DFT results

Formula, Space group, Case, Functional, Remark, Result
Nb at the Σ19 (116)[1-10] symmetric tilt grain boundary in bcc Mo, -, 1 solute atom per 0.61 nm², r2SCAN, only its sign was checked against measurements, "effect of solute on work of separation, per solute atom, Rice-Wang (positive = cohesion-enhancing, negative = embrittling), without solute rearrangement to other surface sites 0.35 eV; areal change in separation energy caused by the solute, with no solute rearrangement to other sites on the fracture surface 0.09 J/m^2"
B1 titanium carbide, -, Ti vacancy defect, PBEsol, not checked against measurements, "Ω_rel -1.0 Å³; biaxial strain coefficient of the formation energy, (001) plane, tensile strain positive 25 meV/%; formation energy change per unit tensile strain under [100] uniaxial stress 10 meV/%"
atomic H adsorbed on α-cristobalite SiO2(101) with 4.9 OCH3 per nm², -, surface coverage 0.61 /nm², r2SCAN+rVV10, "at best metastable, as a reacted form is lower in r2SCAN+rVV10", net QTAIM charge of the adsorbate 0.01 e; vacuum level shift upon adsorption 0.02 eV; magnitude of the net Hirshfeld spin moment on the adsorbate 0.83 μB
wurtzite AlN, P63mc, interstitial Zn, HSE06, a lower state may be missing; the host's gap may be too narrow; this method missed its lab check, transition level ε(+2/0) measured from the VBM 3.98 eV; transition level ε(+2/0) measured down from the CBM 1.61 eV
"thermal ALD of TiSi2 with TiCl4 precursor followed by SiH2Cl2 co-reactant on TiSi2(021) (C49 phase, Si termination, a < c < b)", -, "doses: 10 Pa for 2 s then 100 Pa for 10 s, with 5 s purges", a mean-field microkinetic model on RPBE//rev-vdW-DF2 (worse than guessing on published processes), "this model missed its lab check; saturation is unsure, as dense layers rebuild the surface; no growth of TiSi2; that may be false, as this functional puts deposition too far uphill", net growth per cycle (GPC) of Si at 400 °C 0.00 atoms/nm²; net growth per cycle (GPC) of Ti at 400 °C 0.00 atoms/nm²
clean Cu(111), -, "one impact of a neutral 75 eV Ar atom, incident perpendicular to a 0 K slab, targeted 0.1 Å from the uppermost Cu atom, undeflected path passing 0.10 Å from a top Cu atom and 1.36 Å from one 2.1 Å below the top, depths positive below and negative above the uppermost host atom", r2SCAN molecular dynamics, "the pseudopotentials make the closest collision's repulsion too high; one trajectory, not a mean", potential energy change at 124.7 fs 34.76 eV; potential energy change at 166.4 fs 26.44 eV
H-passivated 4H-SiC(11-20), -, "reaction NH2(g) + H* → NH3(g) (abstraction by a radical) at a surface Si atom, A = 1.07 nm² per surface cell", ωB97M-V//r2SCAN+rVV10, not checked against measurements, "adsorption energy before reaction (negative if bound) -0.17 eV; energy of reaction between isolated reactants and isolated products -0.82 eV; E(adsorbed products) − E(separated reactants), before desorption -1.03 eV; ΔE_des of the gaseous product 0.22 eV"
Ge dangling bond back-bonded to three O atoms near the GeO2/Ge(111) interface, -, "5.9 Å into the amorphous GeO2 from interface 2, total charge 0, reaction: Ge• + H2 → Ge-H + H", LC-ωPBE, one path at one site in one model; not checked against measurements, "relative energy of the initial state (zero: separated neutral dangling bond and H2 gas molecule) 0.01 eV; energy of the transition state with respect to the neutral dangling bond plus free H2 1.03 eV; E_FS relative to neutral DB + H2(g) 0.84 eV; ΔE(∞), reactants and products each at infinite separation 0.77 eV"
"AlEt3 adsorbed on Si(100)-(2×1), with one OH and one H on each dimer, and every OH on the same side of the row", -, "coverage 0.85 × 10¹⁴ cm⁻², molecular state", r2SCAN+rVV10, -, surface distortion energy 0.16 eV; energy cost of distorting the adsorbate from its free geometry to its adsorbed geometry 0.32 eV; interaction energy of the strained adsorbate and surface in the distortion/interaction analysis -1.89 eV; E_c^nl contribution to E_ads -0.46 eV
a-HfO2 with a surface OH coverage of 6.7 per nm², -, "(cyclopentadienyl)tris(dimethylamido)hafnium adsorbed on a full inhibitor layer of butanoic acid (bound by nPrCOOH + OH* → C4H7O2* + H2O; 5.0 per nm²), A = 1.19 nm² per cell", ωB97M-V//r2SCAN+rVV10, not checked against measurements; one patch of a glass that a learned potential made, "adsorption energy for molecular (undissociated) adsorption, negative if favorable -0.97 eV"
Sr3Sn2O7, Cmc21, -, HSE06 on r2SCAN+rVV10 geometries, -, calculated band gap 4.2 eV
an isolated pair of neutral N and Lu atoms, -, "lowest electronic state found, spin-unrestricted", scalar-relativistic PBE0, unlike r2SCAN's, net number of unpaired electrons at 1.3 Å 0.00; net number of unpaired electrons at 1.4 Å 0.00; net number of unpaired electrons at 1.5 Å 2; net number of unpaired electrons at 1.6 Å 2